DFT results

titanium trialuminide (I4/mmm, #139), K diffusion via vacancies, on the Al sublattice, in a pair with one Al vacancy by DFT-r2SCAN → transition-state potassium magnetic moment 0 μB, relaxation volume ΔV_rel at the transition state 17.2 Å³, closest K-Ti contact in the saddle-point configuration 2.82 Å, closest K-Al contact in the saddle-point configuration 2.82 Å